Within AM05, LaPtAu2 [C2/c] is found to have a density of states N(E) averaged over approximately EF ± 0.2 eV of 0.422 states/eV per atom.
Within BEEF-vdW, tetragonal In2Zr6N [P4/mmm] (uniaxially strained by -0.5% along [110]) is found to have a density of states N(E) averaged over approximately EF ± 0.2 eV of 1.017 states/eV per atom.
rhombohedral Al2Co3 [R-3m] (uniaxially strained by +1.6% along [0001]) was studied in MS0, where its density of states N(E) averaged over approximately EF ± 0.2 eV equals 0.231 states/eV per atom, its spin polarisation near the Fermi level equals 59.38 % and its maximum atom-resolved spin moment equals 1.091 Bohr magnetons.
monoclinic Sn4CuAuPd4 [Pm] (uniaxially strained by +3.6% along [010]) was studied in DFT (PBEsol), where its density of states N(E) averaged over approximately EF ± 0.2 eV equals 0.361 states/eV per atom and its applied uniaxial stress (σ > 0 for tension) equals 3.583 GPa.
Within DFT (LDA), tetragonal Ni4Ta3 [I4/mmm] (+2% strain along the [100] axis, no transverse cell relaxation) is found to have a density of states N(E) averaged over approximately EF ± 0.2 eV of 0.530 states/eV per atom.
Within DFT (r2SCAN), D019 GaFe3 [P6_3/mmc] (biaxial ε∥ = -2%, (0001) plane) (remark: doubtful: the average over energy may be far from the value at the Fermi level itself, and can even change the other way) is found to have a density of states N(E) averaged over approximately EF ± 0.2 eV of 0.451 states/eV per atom.
Within DFT (r2SCAN), orthorhombic Bi2TiSb [Cmc2_1] is found to have a density of states N(E) averaged over approximately EF ± 0.2 eV of 0.496 states/eV per atom, a Voigt–Reuss–Hill shear modulus of 35.26 GPa, a Young's modulus E in the Hill approximation of 89.81 GPa, a Voigt-Reuss-Hill Poisson ratio ν_VRH of 0.273, an aggregate compressional wave velocity VP of 3.432 km/s and a polycrystalline shear wave velocity of 1.917 km/s.
orthorhombic HgPb2Se3 [Immm] was studied in vdW-DF-C09, where its density of states N(E) averaged over approximately EF ± 0.2 eV equals 0.105 states/eV per atom.
ikunolite (Bi4S3) was studied in r²SCAN+rVV10, where its density of states N(E) averaged over approximately EF ± 0.2 eV equals 0.151 states/eV per atom.
Within DFT (r2SCAN), monoclinic PtTaS4 [P2/m] (under 1 GPa pressure) is found to have a density of states N(E) averaged over approximately EF ± 0.2 eV of 0.532 states/eV per atom.
Within DFT (PBEsol), PbCd4S5 [I4/mmm] is found to have a density of states N(E) averaged over approximately EF ± 0.2 eV of 0.081 states/eV per atom.
rhombohedral Ag2BaSi [R3m] (lattice fixed to that of BaCu2Si) was studied in r²SCAN+rVV10, where its density of states N(E) averaged over approximately EF ± 0.2 eV equals 0.557 states/eV per atom and its ⟨vF⟩ equals 5.074 10⁵ m/s.